a-InGaZnO4 obtained at a quenching rate of 270 K ps⁻¹, Ga atom (bonded to 4 O; 3.61 Å from the defect) at interstitial H (charge -1; as H on metal; nearest metals Ga at 1.7 Å, In at 2.3 Å, Ga at 2.5 Å, Ga at 2.6 Å and Zn at 3.1 Å) by LAK on r2SCAN geometries (remark: such values missed their lab check; a learned potential made the glass; usually not the lowest form at this charge) -> quadrupole coupling C_Q of ⁷¹Ga 10.5 MHz